DFT-r2SCAN run on hexagonal YPdP (#194) finished: distance between the nearest palladium and phosphorus atoms = 2.40 Å, distance between the nearest yttrium and phosphorus atoms = 3.00 Å, distance between the nearest yttrium and palladium atoms = 3.00 Å
DFT-r2SCAN run on cubic Li2AgIn (#216) finished: distance between the nearest lithium and silver atoms = 2.83 Å, distance between the nearest lithium and indium atoms = 2.83 Å, NN Li–Li separation = 2.83 Å